[spin-polarized r2SCAN+rVV10 on geometries relaxed without spin] a shorted capacitor of polar (Pca21) Hf0.5Zr0.5O2 (001) between RuAl(110) electrodes, 8 cation planes thick, ordered alloy, CsCl-type RuAl strained to fit the film, abrupt single-domain model, polarization counted from cubic fluorite, with 1/2 O removed for each outermost cation at its top interface, at the top electrode (remark: the same calculation in r2SCAN+rVV10 missed its lab check; includes any change in the interface's bonding): n-type Schottky barrier for P away from the electrode relative to P toward it = -0.21 eV
[DD-r2SCAN] alpha-quartz SiO2 (space group P3221), C on O's site next to a vacancy of O, net spin 0 μB at charge +2 and 1 μB at charge +1 (remark: an unsure charge correction; such values missed their lab check): vertical emission energy for radiative capture of an electron by the defect in charge state +2 = 6.63 eV, vertical photoionisation energy for electron release from charge state +1 = 9.27 eV, vertical optical emission energy, defect to valence band, charge +1 before capture = 1.31 eV, optical ionization energy (vertical) for hole detrapping from charge +2 = 3.95 eV